Computed values

PBE+D3(BJ) gives Mo substituting for W in trigonal NbWSe2Te2 (space group P3m1, no. 156) (1 in every 4 substituted) (remark: doubtful) a density of states within about 0.4 eV of the Fermi energy of 0.459 states/eV per atom.

r2SCAN predicts that a neutral Zr vacancy (site 2 of 2) in Zr4CrN5 (space group Immm) (30-atom cell) has a density of states within about 0.4 eV of the Fermi energy of 0.269 states/eV per atom, a spin polarisation of the electronic states near the Fermi level of 5.40 %, a total spin magnetic moment of the cell of 8.276 μ_B and a maximum atom-resolved spin moment of 2.484 μ_B.

PBE predicts that orthorhombic PdNiSi2 (palladium nickel silicide) (space group Pmn21, no. 31) has an a-axis length of 3.414 Å, a lattice parameter b of 5.429 Å and a length of lattice vector c of 5.919 Å.

PBE predicts that the (111) cubic Co surface (space group Fm-3m, no. 225) (6.1 Å thick film) has an avg. NN distance r_NN of 2.459 Å, a slab thickness between the outermost nuclei of 3.995 Å and a shortest interatomic distance d_min of 2.459 Å.